{"compound": "GeSiBr", "space_group": "P-3m1, trigonal", "method": "r2SCAN, averaged at 300 K", "mean hole mass [mₑ]": 0.57}
{"compound": "lithium tetrachloroaluminate (LiAlCl4)", "space_group": "I-4, tetragonal", "method": "r2SCAN+rVV10", "static dielectric constant": 3.8}
{"compound": "Th2CaAs3", "space_group": "Immm, orthorhombic", "method": "r2SCAN", "resistivity at 300 K [μΩ cm]": 27.1}
{"compound": "IrSCl", "space_group": "Pmmn, orthorhombic", "method": "r2SCAN", "electronic permittivity by r2SCAN": 17.73}